Calculated properties

- Br7 Mo1 Tc1 (Amm2): r²SCAN+rVV10 mean atomic volume 30.8 Å^3/atom